First-principles data

optB88-vdW//rev-vdW-DF2 run on the reaction CH3CH2I* → CH3CHI* + H* on Ir(111) precovered with 2.9 PF3 per nm², 1.03 nm² cell (remark: the same calculation in rev-vdW-DF2 missed its lab check on clean surfaces' barriers; further bonds break past the saddle) finished: activation barrier from the adsorbed reactant = 1.10 eV, energy of the transition state less that on the clean surface, both relative to the gas = 0.06 eV
optB88-vdW//rev-vdW-DF2 run on reaction Al(N(CH3)3)* → Al* + N(CH3)3* on Rh(111) precovered with 9.9 AlCl per nm², 1.01 nm² of surface per periodic cell (remark: the same calculation in rev-vdW-DF2 missed its lab check on clean surfaces' barriers; the surface itself rearranges; the layer rearranges into a higher form than its reference, and a lower one may exist; an adsorbed state may be short-lived; the saddle has no imaginary mode on a rigid slab) finished: activation barrier from the adsorbed reactant = 0.67 eV
rev-vdW-DF2 run on dissociation of adsorbed CNH2 into adsorbed CNH and H on the Al/Ru-terminated RuAl(110) surface (remark: this method missed its lab check) finished: activation barrier from the adsorbed reactant = 1.33 eV
optB88-vdW//rev-vdW-DF2 run on dissociation of adsorbed SiH2F into adsorbed SiH2 and F on the Co/Si-terminated CoSi2(110) surface (remark: the same calculation in rev-vdW-DF2 missed its lab check) finished: activation barrier from the adsorbed reactant = 0.76 eV